Q: What does PBE0 give for LuBrF2 in P-3m1?
A: The magnetization M is 0.00 μB per atom.

Task: estimate the r²SCAN+D4 result for SbBrF$_{2}$ in P2$_{1}$/c, no. 14.
Answer: magnetization M 0.00 μB per atom

Q: What does r2SCAN give for Ba$_{4}$CdS$_{5}$ in I4/m, no. 87?
A: The magnetization M is 0.00 μB per atom.

Q: What does r2SCAN give for Pb$_{2}$WO$_{5}$ in C2/m, no. 12?
A: The magnetization M is 0.00 μB per atom.

Q: What does r2SCAN give for tetragonal SmMg3Rh2Ag2 in P4/mmm (remark: 4f moments left out)?
A: The magnetization M is 0.00 μB per atom.

Q: What does r²SCAN+U give for Rb2MnV2O7 in C2/m (remark: the magnetic order is undecided)?
A: The magnetization M is 0.42 μB per atom.

Q: What does r²SCAN+U+rVV10 give for WMoBr$_{4}$Cl$_{2}$ in C2/m, no. 12?
A: The magnetization M is 0.00 μB per atom.

Task: estimate the HSE06+D3 result for scandium oxyiodide (ScOI) in Pmmn, no. 59.
Answer: magnetization M 0.00 μB per atom

Task: estimate the r²SCAN+rVV10 result for Cs$_{2}$KSb in F$\bar{4}$3m, no. 216.
Answer: magnetization M 0.00 μB per atom

Task: estimate the r2SCAN result for ScMnGa$_{5}$ in P4/mmm, no. 123.
Answer: magnetization M 0.00 μB per atom

Task: estimate the r2SCAN result for potassium metatitanate (K$_{2}$TiO$_{3}$) in Cmc2$_{1}$, no. 36.
Answer: magnetization M 0.00 μB per atom

Task: estimate the PBE result for Ba$_{3}$BiI$_{3}$ in Pm$\bar{3}$m, no. 221.
Answer: magnetization M 0.00 μB per atom

Task: estimate the r²SCAN+U result for KFe$_{2}$Mo$_{2}$O$_{10}$H$_{3}$ in C2/m, no. 12.
Answer: magnetization M 0.00 μB per atom

Task: estimate the r2SCAN result for HfNiPdAl in P4/nmm, no. 129.
Answer: magnetization M 0.00 μB per atom

Task: estimate the r2SCAN result for protactinium pentafluoride (PaF$_{5}$) in R32, no. 155.
Answer: magnetization M 0.00 μB per atom

Q: What does r2SCAN give for BAsH$_{2}$ in P3m1, no. 156?
A: The magnetization M is 0.00 μB per atom.

Q: What does r²SCAN+rVV10 give for vanadium(III) oxyfluoride (VOF) in P2$_{1}$/c, no. 14 (remark: the magnetic order is undecided)?
A: The magnetization M is 0.67 μB per atom.

Task: estimate the r2SCAN result for ReMn6Ir6 in Immm.
Answer: magnetization M 0.00 μB per atom

Task: estimate the PBEsol result for copper(I) perrhenate (CuReO$_{4}$) in I$\bar{4}$, no. 82.
Answer: magnetization M 0.00 μB per atom

Q: What does r²SCAN+U give for V$_{3}$Re$_{2}$F$_{15}$ in C2, no. 5?
A: The magnetization M is 0.10 μB per atom.

Q: What does r2SCAN give for Ba2NiTaO6 in Fm-3m?
A: The magnetization M is 0.10 μB per atom.

Task: estimate the r²SCAN+U result for cadmium cobaltite spinel.
Answer: magnetization M 0.00 μB per atom

Q: What does r²SCAN+rVV10 give for KBiTiS$_{4}$ in Pmma, no. 51?
A: The magnetization M is 0.00 μB per atom.

Q: What does PBE give for DyOs$_{4}$B$_{4}$ in P4$_{2}$/n, no. 86 (remark: 4f moments left out)?
A: The magnetization M is 0.00 μB per atom.

Q: What does r2SCAN give for VFeSi in Pnma, no. 62?
A: The magnetization M is 0.00 μB per atom.

Task: estimate the r2SCAN result for LuCo$_{5}$ in F$\bar{4}$3m, no. 216.
Answer: magnetization M 1.33 μB per atom

Task: estimate the PBE result for NaSrBi in P$\bar{6}$2m, no. 189.
Answer: magnetization M 0.00 μB per atom

Q: What does PBE give for Ba3UAs4 in I-43m?
A: The magnetization M is 0.00 μB per atom.

Q: What does PBEsol give for rubidium tantalate (RbTaO$_{3}$) in Amm2, no. 38?
A: The magnetization M is 0.00 μB per atom.

Task: estimate the r2SCAN result for Ac$_{2}$MgSiO$_{6}$ in Fm$\bar{3}$m, no. 225.
Answer: magnetization M 0.00 μB per atom

Task: estimate the r2SCAN result for Heusler ScPd2Al in Fm-3m.
Answer: magnetization M 0.00 μB per atom

Q: What does r2SCAN give for Hf$_{3}$Cu$_{2}$AuIn$_{3}$ in I$\bar{4}$m2, no. 119?
A: The magnetization M is 0.00 μB per atom.